When C2H7N3S [P21/c] is calculated with r²SCAN+rVV10 shifted to the HSE06 gap, the n(589 nm) at 64° from c is 1.65, the nb(589 nm) is 1.86 and the principal refractive index at 589 nm (26° from a) is 1.91. When LiV(HPO4)(PO4) [P2_1] is calculated with r²SCAN+U shifted to the HSE06 gap, the n(589 nm) at 14° from c is 1.82, the nb(589 nm) is 1.86 and the principal refractive index at 589 nm (29° from a) is 2.04. When KMgScCl6 [P-31c] is calculated with r²SCAN+rVV10 shifted to the HSE06 gap, the refractive index at 589 nm (E ⊥ c) is 1.71 and the index of refraction for c-polarized light (589 nm) is 1.69. We ran r²SCAN+U shifted to the HSE06 gap on Ni2UO2(PO4)2 [C2/m] and found that its principal refractive index at 589 nm (axis nearly normal to the ab plane) is 1.83, its nb(589 nm) is 1.92 and its principal refractive index at 589 nm (6° from a) is 1.95.